Computed values

Crystal, Symmetry, Case, Theory, Result
tetragonal lanthanum orthovanadate, -, -, HSE06+D3, formation energy -3.13 eV/atom
MgNb2O6, P42/mnm, -, r²SCAN, magnetic moment 0.00 μB/atom
Ba3Sn2N2, P21/m, -, GGA-PBEsol, logarithmic mean energy of the phonons that couple 9.6 meV; London penetration depth without defects 104 nm; coherence length without defects 3724 nm; product of λ and the phonons' mean square energy 118 meV²
ZnWO4 (zinc tungsten oxide), "P2/c, monoclinic", "temperature: 900, bands: hse06, doping: 19", "Boltzmann transport at a constant relaxation time (r2SCAN's bands fitted to HSE06's, with spin-orbit coupling)", Seebeck coefficient with 10¹⁹ holes per cm³ at 900 K from the bands alone 649 μV/K; conductivity mass with 10¹⁹ holes per cm³ at 900 K 4.10 mₑ; complexity factor with 10¹⁹ holes per cm³ at 900 K 1.4; peak power factor with holes at 900 K for 10 fs 41.6 μW/(cm K²); peak power factor with holes at 900 K for 10 fs along the best axis 48.9 μW/(cm K²); ratio of the best axis's peak power factor with holes at 900 K to the worst axis's at that doping 1.6
Sc3LiO4, "I4/mmm, tetragonal", -, r²SCAN, width of the clear window above the lowest plasmon 3.33 eV; width of the hyperbolic range of photon energy 0.27 eV; chroma C* 14; lightness L* 91; redness a* -5; yellowness b* 13
Cu2TlSe2, "I4/mmm, tetragonal", -, r2SCAN+rVV10, volume 20.7 Å³/atom
Ti6O, "P-31c, trigonal", -, r2SCAN with the coupling to phonons, "Sommerfeld coefficient γ in r2SCAN, with any correction for spin-orbit coupling 13.64 mJ/(mol K²)"
MnOsGe, C2/m, -, "r2SCAN+DMFT at 600 K with a fixed double counting, paramagnetic, with an assumed rate for phonons", paramagnet's resistivity at 600 K by DMFT 130 μΩ cm; paramagnet's Seebeck coefficient at 600 K by DMFT 1 μV/K
SnCaSr, "Pnma, orthorhombic", -, HSE, calculated least direct gap 0.67 eV; calculated band gap with spin-orbit coupling 0.63 eV; density 3.87 g/cm³; energy above competing phases -35 meV/atom
Nb2ThCaO8, "C2, monoclinic", -, HSE, "electronic permittivity 4.18; lowest optical vibration at Γ 114 cm⁻¹; highest vibration at Γ, with the longitudinal shift 854 cm⁻¹"
Ag2Pd5Sb, "I4/mmm, tetragonal", -, r²SCAN, density 11.21 g/cm³; energy above competing phases 5 meV/atom; cohesive energy 3.85 eV/atom; states at Fermi level 0.42 per eV per atom
Y2NiGe6, Amm2, -, r²SCAN, formation energy -0.54 eV/atom